Simulation summary

r2SCAN molecular dynamics gives the recoil ejection of GaF from the surface of initially bare amorphous InGaZnO4, then modified (O replaced by 2 F: 3.4 per nm²) (kick along the outward normal to the group GaF as a whole with ligands that it shared with its neighbours, which has 2 Ga-O, 2 Ga-F and 1 F-Zn bonds to the surface and whose Ga lies 1.52 Å below the highest atom, 1.16 nm² cell at 0 K, one trajectory after a recoil of 14.89 eV) (remark: a learned potential made the glass) a ΔE_pot at 9.38 fs of 1.92 eV, a ΔE_pot at 20.16 fs of 3.59 eV, a ΔE_pot at 32.39 fs of 5.48 eV, a ΔE_pot at 45.83 fs of 6.98 eV, a ΔE_pot at 61.88 fs of 7.00 eV and a ΔE_pot at 83.93 fs of 7.60 eV.
r2SCAN on r2SCAN+rVV10 geometries gives a surface Ti atom (bonded to 5 O, and to Br of the adsorbate; 2.4 Å below the adsorbate-free surface's top heavy atom) beside reacted HBr (split into Br (on Ti) and H (on O)) on chlorinated rutile TiO2(110), with 2.6 terminal Cl and 2.6 bridging Cl per nm² (coverage 0.87 per nm²) (remark: other products may be lower; less sure, as electrons probably drifted into a level that the hole pulls down) an atoms-in-molecules (AIM) charge on Ti with the core vacancy present and its charge counted of 2.01 e.
r2SCAN+rVV10//rev-vdW-DF2 predicts that cleavage of hydrogen from surface-bound CH2OH, with CHOH and H both staying adsorbed, on Ni2Al3(10-11) terminated by aluminum (remark: not checked against measurements) has a reaction energy for separately adsorbed reactants and products of 0.54 eV.
rev-vdW-DF2 predicts that the band of the symmetric Si-C stretch of CH3 bonded to Si (one mode per cell) at the reacting site before the step SiMe3* → SiMe2* + Me* (earlier: SiMe3(NMe2) dissociates at its bond to NMe2) on bare Al(111) (1.1 nm² cell) has a mean bond length ⟨r⟩ of the stretching bonds of 1.900 Å.
r2SCAN molecular dynamics predicts that one impact of a neutral 50 eV Ar atom on Si(111) fully capped with H on top Si sites, 5.2 nm⁻² of which have been exchanged for F (incident along the normal, on a line that passes 1.28 Å from F 1.6 Å above the top and 1.25 Å from Si 0.1 Å below the top, slab at 0 K, depths below the host's highest atom, negative above it) (remark: one trajectory, not a mean) has a total kinetic energy of the slab atoms after 0.8 fs of 0.00 eV, a total kinetic energy of the slab atoms after 5 fs of 0.00 eV, a total kinetic energy of the slab atoms after 9.2 fs of 0.01 eV, a total kinetic energy of the slab atoms after 13.4 fs of 0.53 eV, a total kinetic energy of the slab atoms after 17.8 fs of 4.19 eV and a total kinetic energy of the slab atoms after 22.5 fs of 8.45 eV.
rev-vdW-DF2 predicts that the reaction Hf(CH3O)(MeCp)2N* + H* → Hf(MeCp)2N* + CH3OH* on Hf/N-terminated HfN(100) (remark: this method puts whole depositions too far uphill; an adsorbate's ring lies on the surface, and has nearly left its metal) has a reaction energy for separately adsorbed reactants and products of 1.50 eV.
PBEsol predicts that H at the fcc Au Σ5 (310)[001] symmetric tilt GB (one solute atom per 0.54 nm²) (remark: only its sign in r2SCAN was checked against measurements) has a Rice-Wang ΔW_sep per solute, most favorable free-surface site on either side of the fracture (< 0 embrittling) of -0.52 eV.
HSE06-D3(BJ)//r2SCAN+rVV10 gives the reaction Zr* + F* + Hacnac(g) → Zr(acnac)* + HF(g) (acnac = 4-iminopent-2-en-2-olate) at the added Zr atom (originally bonded to 6 F) on β-phase ZrF4(100) with a single added ZrF4 unit (1.54 nm² cell) (remark: not checked against measurements) a reaction energy of ligand uptake of -0.82 eV.
DD-PBE0 on HSE06 geometries gives La on Hf's site next to N on O's site in monoclinic HfO2 in P21/c (charge -1, spin 1/2, on the O site with 4 Hf at a mean 2.20 Å, about C1 symmetry, nucleus: N with 3 Hf at 2.17 to 2.24 Å and 1 La at 2.42 Å, part of the defect and with the most spin) (remark: this charge is never the stable one) an isotropic hyperfine parameter A_iso of ¹⁴N of 18.7 MHz, an axial part b of the ¹⁴N hyperfine interaction (A∥ = a_iso + 2b) of 36.6 MHz, a ¹⁴N nuclear quadrupole coupling constant of 5.72 MHz and a N↑ − N↓ in the atom's Voronoi cell of 0.804 electrons.
RPBE//rev-vdW-DF2 gives the decomposition of surface-bound CH3CH2I to surface-bound CH2CH2I and H on Ru(0001) with 2.9 coadsorbed PF3 per nm² (1.02 nm² cell) (remark: not checked against measurements; an adsorbed state may be short-lived) a reaction energy for separately adsorbed reactants and products of 0.57 eV.
HSE06-D3//r2SCAN+rVV10 predicts that OH on the P-dimer-terminated InP(100)-(2×2) surface with one H on each dimer (coverage 0.72 per nm², intact) (remark: not checked against measurements; a bond of the surface opens) has an adsorption energy (negative if bound) of -2.18 eV.
harmonic transition-state theory on rev-vdW-DF2 predicts that the reaction Rh(CH2CHCHCH2)(Cp)* → Rh(Cp)* + CH2CHCHCH2* on Rh(111) precovered with 10.2 O per nm² (1.57 nm² cell) (remark: this method missed its lab check on clean surfaces' barriers; an adsorbate's ring lies on the surface, and has nearly left its metal; DFT didn't follow the whole path; may be too fast, as any rise to the separated fragments isn't counted) has a decadic logarithm of the forward rate coefficient in s⁻¹ at 200 °C of 3.1, a decadic logarithm of the forward rate coefficient in s⁻¹ at 300 °C of 5.3 and a decadic logarithm of the forward rate coefficient in s⁻¹ at 400 °C of 6.9.
RPBE on r2SCAN+rVV10 geometries gives a shorted capacitor of tetragonal (P4mm) BaTiO3 (001) between Cr(001) electrodes (16 cation planes thick, ending in TiO2 below and BaO above, bcc Cr strained to fit the film, abrupt single-domain model, polarized away from the top interface) (remark: the same calculation in HSE06 missed its lab check; carriers spilled into the film in r2SCAN+rVV10, so barriers and fields reflect a pinned band edge, not the interface; electrons in the film probably pin an interface's barrier) an EC − EF at the interface that the polarisation points away from of -0.45 eV, an electron SBH at the interface on the head side of the polarization vector of -0.01 eV, a hole injection barrier at the electrode from which the polarization points away of 2.36 eV and a Φp (P pointing toward the interface) of 1.92 eV.
RPBE//rev-vdW-DF2 gives the reaction Rh(CH2CHCH2)(CO)2* → Rh(CH2CHCH)(CO)2* + H* on Al/Rh-terminated RhAl(110) precovered with 15.8 Al per nm² (1.01 nm² cell) (remark: the surface itself rearranges; it binds differently on the clean surface) a ΔΔE_TS (covered − clean, each vs. gas phase) of 1.59 eV.
harmonic transition-state theory on rev-vdW-DF2 predicts that the MoF5* → MoF4* + F* step on Si-terminated Mo3Si(110) at a N(CH3)2 precoverage of 3.0 nm⁻² (1.35 nm² cell) (remark: this method missed its lab check on clean surfaces' barriers; the layer rearranges into a higher form than its reference, and a lower one may exist; may be too fast, as any rise to the separated fragments isn't counted) has a decadic logarithm of the forward rate coefficient in s⁻¹ at 200 °C of 10.4, a decadic logarithm of the forward rate coefficient in s⁻¹ at 300 °C of 10.9, a decadic logarithm of the forward rate coefficient in s⁻¹ at 400 °C of 11.2 and a log10 of the unblocked reaction probability per gas-surface encounter at 300 °C (no blocking by the layer) of 0.0.
harmonic transition-state theory on optB88-vdW//rev-vdW-DF2 predicts that the reaction MoF6* → MoF5* + F* on Si-terminated tetragonal MoSi2(112) precovered with 7.3 F per nm² (1.24 nm² cell) (remark: the same calculation in rev-vdW-DF2 missed its lab check on clean surfaces' barriers; the surface itself rearranges; the layer rearranges into a higher form than its reference, and a lower one may exist; may include a further rebuilding of the surface; any barrier to entering the layer is left out; the saddle is mainly another motion than the bond's breaking; may be too fast, as any rise to the separated fragments isn't counted) has a log10 of the unblocked reaction probability per gas-surface encounter at 300 °C (no blocking by the layer) of 0.0.
r2SCAN predicts that the 12 O atoms (those within 4 Å of the defect) at interstitial H (charge -1; as H on metal; nearest metals In at 1.8 Å, In at 2.0 Å, Ga at 2.8 Å, Ga at 2.8 Å and In at 3.2 Å) in a-InGaO (In:Ga = 1:5) (remark: not checked against measurements; a learned potential made the glass; usually not the lowest form at this charge; includes a lasting rearrangement of the glass; without the cell's charged background, about 0.2 eV higher per unit of positive charge) has a mean O 1s ΔBE (initial state, same atoms, defective minus defect-free) of -0.06 eV.
RPBE on rescaled r2SCAN geometries gives the H-O pair (interstitial H and interstitial O) in Mo in Im-3m (108-site supercell, 3.17 Å apart, sharing 1 host neighbour, H beside 4 Mo, O beside 5 Mo) (remark: not checked against measurements) an Eb (positive if bound) of 0.083 eV.
HSE06 (partly with r2SCAN force constants) + T-matrix and Boltzmann transport gives Ta_Al in AlN (aluminum nitride) (charge +1, 1 unpaired electron, no free-carrier scattering, 1e20 defects/cm³) (remark: the same calculation in r2SCAN missed its lab check on dopants that give free carriers; the defect's scattering is probably a little low; leaves out scattering by the defect's spin or reorientation; from a small supercell, whose images affect the defect strongly; the force constants are rough) a mean inverse phonon lifetime at 2 THz from defect-induced force-constant changes alone of 1.4 ns⁻¹, a mean inverse phonon lifetime at 3 THz from defect-induced force-constant changes alone of 10 ns⁻¹, a mean inverse phonon lifetime at 4 THz from defect-induced force-constant changes alone of 77 ns⁻¹, a mean inverse phonon lifetime at 6 THz from defect-induced force-constant changes alone of 140 ns⁻¹, a mean inverse phonon lifetime at 8 THz from defect-induced force-constant changes alone of 83 ns⁻¹ and a mean inverse phonon lifetime at 12 THz from defect-induced force-constant changes alone of 64 ns⁻¹.
LAK on r2SCAN geometries gives 2H-CdS (P6₃mc) with Ga substituting for 1.39% of the Cd, 2.8×10²⁰ cm⁻³ (periodic array of neutral dopants, at the undoped r2SCAN+rVV10 lattice, no spin-orbit coupling) (remark: the same calculation in HSE06 missed its lab check) a band-filling shift of the absorption edge for as many electrons in the rigid bands of the dopant-free host of 0.715 eV, a m*e,opt of the undoped host in the RBA at matched carrier density of 0.317 m_0 and an unscreened plasma energy of the undoped host in the rigid-band approximation at the same electron concentration of 1.10 eV.
PBEsol on HSE06 geometries gives the Fe_Ga-B_Ga associate in GaN (gallium(III) nitride) (charge 0, spin 5/2, about C1 symmetry, nucleus: Ga with 4 N at 1.94 to 1.95 Å, 3.22 Å from the atom with the most spin) (remark: the isotropic part lacks core polarization) a ⁶⁹Ga isotropic hyperfine coupling of 10.9 MHz and an axial hyperfine coupling constant b of ⁶⁹Ga (with A∥ = a + 2b) of 1.27 MHz.
ωB97M-V//ωB97X-D3(BJ) predicts that the gas-phase ligand-exchange reaction HfI4 + SiH2Cl2 → HfHI3 + SiHCl2I has a transmission coefficient κ (Eckart tunneling, highest TS, 100 °C) of 1, a transmission coefficient κ (Eckart tunneling, highest TS, 200 °C) of 1, a transmission coefficient κ (Eckart tunneling, highest TS, 300 °C) of 1 and a transmission coefficient κ (Eckart tunneling, highest TS, 400 °C) of 1.
r2SCAN+rVV10 gives one HF molecule in Si30B8O72 glass (a borosilicate with cation ratio B:Si = 4:15) (remark: not checked against measurements; the glass is a bond-switching model) a median lowest-site insertion energy E_ins (5 cells, free-gas reference, negative = bound) of -0.57 eV and a ΔE_sol with ZPE (most stable site, relative to the free gas, < 0 if bound, median of 5 cells) of -0.50 eV.
DD-r2SCAN gives P_O in ZnO (zinc(II) oxide) (net spin 0 μB at charge +1 and 1 μB at charge 0) (remark: one charge is never the lowest (negative U); a lower electronic state was found; such values missed their lab check) a relaxation energy in charge state +1, from the equilibrium geometry of charge state 0 of 1.23 eV.
DD-r2SCAN gives the V_C-Ge_Si associate in 4H-silicon carbide in #186 (on the hexagonal site of Si and the quasi-cubic site of C, net spin 1 μB at charge -1 and 0 μB at charge -2) (remark: such values missed their lab check) a vertical excitation energy from the defect level to the CBM, initial charge state -2 of 1.22 eV and a vertical emission energy for radiative capture of a hole by the defect in charge state -2 of 2.28 eV.
r2SCAN gives an N vacancy with added H and F near the interface of Al2O3 on GaN(0001) (1.5 Å into the GaN from interface 1, the Ga face, (0001), of GaN against Al2O3) (remark: one site in one model; not checked against measurements) a fixed-charge (q = 0) binding energy relative to free H and F atoms, positive if bound of 6.48 eV, a fixed-charge (q = -1) binding energy relative to free H and F atoms, positive if bound of 7.14 eV and a fixed-charge (q = -2) binding energy relative to free H and F atoms, positive if bound of 7.46 eV.
r2SCAN on HSE06 geometries gives the V_Ge-Si_Ge associate in rutile germania in #136 (charge -2, spin 1, about C1 symmetry, nucleus: O with 2 Ge at 1.77 to 1.78 Å, 2.91 Å from the atom with the most spin) (remark: in a test radical the isotropic part was over 25% off the all-electron value) an isotropic ¹⁷O hyperfine constant A_iso of -5.12 MHz and an anisotropic ¹⁷O hyperfine coupling constant b (A∥ = a + 2b) of -3.07 MHz.
PBEsol gives IrAl (CsCl prototype), Σ3 (111)[1-10] symmetric tilt grain boundary, W on Ir site (one solute atom per 0.62 nm²) (remark: not checked against measurements) a min E_seg vs. substitutional solute in bulk IrAl (E_seg < 0: segregation favored) of 0.43 eV.
HSE06 gives a Si vacancy near the interface of SiO2 on Si0.75Ge0.25(110) strained to Si (2.9 Å into the Si0.75Ge0.25 from interface 1, at a site bonded to 2 Ge + 2 Si) (remark: one site in one model; a metastable level; the carrier is trapped on other atoms nearby; this method missed its lab check) an ε(-1/-2) − E_VBM, Si0.75Ge0.25 of 0.70 eV, an EC − Et (-1/-2, Si0.75Ge0.25) of 0.19 eV, a thermodynamic transition level ε(-1/-2) relative to the valence band maximum of amorphous SiO2 of 4.52 eV and a thermodynamic transition level (-1/-2), energy below the conduction band minimum of amorphous SiO2 of 2.95 eV.
r2SCAN gives Sb on Ga's site in β-Ga2O3 in C2/m (on the Ga site with 6 O neighbours at a mean 2.00 Å, net spin 1 μB at charge +1 and 0 μB at charge 0) (remark: one charge is never the lowest (negative U)) a configuration coordinate displacement ΔQ for the +1/0 transition of 2.06 amu^½ Å and a largest atomic displacement between the +1 and 0 charge states of 0.15 Å.
G0W0@ωB97X-D3(BJ)//ωB97X-D3(BJ) predicts that gaseous Al(NEt2)2 (name: bis(diethylamido)aluminium) (remark: not checked against measurements) has a binding energy of occupied level 13, counted from the highest, with levels of like energy grouped of 13.9 eV, a binding energy of occupied level 14, counted from the highest, with levels of like energy grouped of 14.3 eV, a binding energy of occupied level 15, counted from the highest, with levels of like energy grouped of 14.6 eV, a binding energy of occupied level 16, counted from the highest, with levels of like energy grouped of 15.5 eV, a binding energy of occupied level 17, counted from the highest, with levels of like energy grouped of 15.8 eV and a binding energy of occupied level 18, counted from the highest, with levels of like energy grouped of 16.5 eV.
RPBE on rescaled r2SCAN geometries gives the Mn_Cu–S_Cu defect pair in Cu (copper) in #225 (108-site supercell) (remark: not checked against measurements; only an order of magnitude, with no vibrational entropy) a log₁₀ K_pair at 100 °C (dilute-limit equilibrium ratio of pair concentration to the product of isolated-solute concentrations, all per host atom) of 2.7 and a log₁₀ K_pair at 400 °C (dilute-limit equilibrium ratio of pair concentration to the product of isolated-solute concentrations, all per host atom) of 2.1.